First-principles data

| compound | space group | theory | result |
|---|---|---|---|
| monoclinic CsHgAsS<sub>3</sub> | P2<sub>1</sub>/c, monoclinic | r2SCAN+rVV10 | rms vibrational amplitude of Cs in the a direction at 298 K 0.159 angstrom; RMS atomic displacement (Cs, b axis, 298 K) 0.198 angstrom; u<sub>rms</sub>,∥c(Cs, 298 K) 0.166 angstrom; rms vibrational amplitude of Hg in the a direction at 298 K 0.156 angstrom; RMS atomic displacement (Hg, b axis, 298 K) 0.148 angstrom; u<sub>rms</sub>,∥c(Hg, 298 K) 0.166 angstrom |
| orthorhombic YCuHfS<sub>4</sub> | Imma, orthorhombic | r2SCAN | rms vibrational amplitude of Hf in the a direction at 298 K 0.081 angstrom; RMS atomic displacement (Hf, b axis, 298 K) 0.092 angstrom; u<sub>rms</sub>,∥c(Hf, 298 K) 0.082 angstrom; rms vibrational amplitude of S in the a direction at 298 K 0.085 angstrom; RMS atomic displacement (S, b axis, 298 K) 0.091 angstrom; u<sub>rms</sub>,∥c(S, 298 K) 0.087 angstrom |
| stannite Ag<sub>2</sub>ZnSnTe<sub>4</sub> | - | r2SCAN+rVV10 | u<sub>rms</sub>,∥c(Ag, 298 K) 0.186 angstrom; u<sub>rms</sub> of Ag perpendicular to c at 298 K 0.183 angstrom; u<sub>rms</sub>,∥c(Zn, 298 K) 0.148 angstrom; u<sub>rms</sub> of Zn perpendicular to c at 298 K 0.141 angstrom; u<sub>rms</sub>,∥c(Sn, 298 K) 0.124 angstrom; u<sub>rms</sub> of Sn perpendicular to c at 298 K 0.119 angstrom |
| gamma-copper molybdate | - | r2SCAN | rms vibrational amplitude of O in the a direction at 298 K 0.096 angstrom; RMS atomic displacement (O, b axis, 298 K) 0.113 angstrom; u<sub>rms</sub>,∥c(O, 298 K) 0.109 angstrom |
| perovskite Mn<sub>2</sub>FeSbO<sub>6</sub> | - | r2SCAN+U | rms vibrational amplitude of Sb in the a direction at 298 K 0.055 angstrom; RMS atomic displacement (Sb, b axis, 298 K) 0.054 angstrom; u<sub>rms</sub>,∥c(Sb, 298 K) 0.056 angstrom; rms vibrational amplitude of O in the a direction at 298 K 0.081 angstrom; RMS atomic displacement (O, b axis, 298 K) 0.083 angstrom; u<sub>rms</sub>,∥c(O, 298 K) 0.086 angstrom |
| K2Mn3V2O8(CO3) | P63/m | r2SCAN+U | u<sub>rms</sub>,∥c(K, 298 K) 0.106 angstrom; u<sub>rms</sub> of K perpendicular to c at 298 K 0.127 angstrom; u<sub>rms</sub>,∥c(Mn, 298 K) 0.091 angstrom; u<sub>rms</sub> of Mn perpendicular to c at 298 K 0.088 angstrom; u<sub>rms</sub>,∥c(V, 298 K) 0.069 angstrom; u<sub>rms</sub> of V perpendicular to c at 298 K 0.076 angstrom |
| tetragonal carbon dioxide | P4<sub>2</sub>/mnm, tetragonal | r2SCAN+rVV10 | u<sub>rms</sub>,∥c(C, 298 K) 0.185 angstrom; u<sub>rms</sub> of C perpendicular to c at 298 K 0.201 angstrom; u<sub>rms</sub>,∥c(O, 298 K) 0.218 angstrom; u<sub>rms</sub> of O perpendicular to c at 298 K 0.224 angstrom |
| monoclinic Ca<sub>2</sub>NiPtO<sub>6</sub> | P2<sub>1</sub>/c, monoclinic | r2SCAN+U | rms vibrational amplitude of Pt in the a direction at 298 K 0.063 angstrom; RMS atomic displacement (Pt, b axis, 298 K) 0.061 angstrom; u<sub>rms</sub>,∥c(Pt, 298 K) 0.062 angstrom; rms vibrational amplitude of O in the a direction at 298 K 0.087 angstrom; RMS atomic displacement (O, b axis, 298 K) 0.087 angstrom; u<sub>rms</sub>,∥c(O, 298 K) 0.088 angstrom |
| orthorhombic LaSi<sub>3</sub>N<sub>5</sub> | P2<sub>1</sub>2<sub>1</sub>2<sub>1</sub>, orthorhombic | r2SCAN | rms vibrational amplitude of La in the a direction at 298 K 0.069 angstrom; RMS atomic displacement (La, b axis, 298 K) 0.067 angstrom; u<sub>rms</sub>,∥c(La, 298 K) 0.070 angstrom; rms vibrational amplitude of Si in the a direction at 298 K 0.052 angstrom; RMS atomic displacement (Si, b axis, 298 K) 0.052 angstrom; u<sub>rms</sub>,∥c(Si, 298 K) 0.056 angstrom |
| tetragonal Cs<sub>3</sub>ZnCl<sub>5</sub> | I4/mcm, tetragonal | r2SCAN+rVV10 | u<sub>rms</sub>,∥c(Cs, 298 K) 0.168 angstrom; u<sub>rms</sub> of Cs perpendicular to c at 298 K 0.160 angstrom; u<sub>rms</sub>,∥c(Zn, 298 K) 0.132 angstrom; u<sub>rms</sub> of Zn perpendicular to c at 298 K 0.155 angstrom; u<sub>rms</sub>,∥c(Cl, 298 K) 0.173 angstrom; u<sub>rms</sub> of Cl perpendicular to c at 298 K 0.176 angstrom |
| hexagonal CaBi<sub>4</sub>Si<sub>3</sub>O<sub>13</sub> | P6<sub>3</sub>, hexagonal | r2SCAN | u<sub>rms</sub>,∥c(O, 298 K) 0.115 angstrom; u<sub>rms</sub> of O perpendicular to c at 298 K 0.111 angstrom |
| orthorhombic Pd<sub>3</sub>Te<sub>2</sub> | Cmcm, orthorhombic | r2SCAN | rms vibrational amplitude of Pd in the a direction at 298 K 0.128 angstrom; RMS atomic displacement (Pd, b axis, 298 K) 0.106 angstrom; u<sub>rms</sub>,∥c(Pd, 298 K) 0.103 angstrom; rms vibrational amplitude of Te in the a direction at 298 K 0.101 angstrom; RMS atomic displacement (Te, b axis, 298 K) 0.101 angstrom; u<sub>rms</sub>,∥c(Te, 298 K) 0.099 angstrom |